{"compound": "cubic AlAu2Mg", "space_group": "Fm-3m, No. 225", "method": "HISS", "theoretical band gap [eV]": 0.00}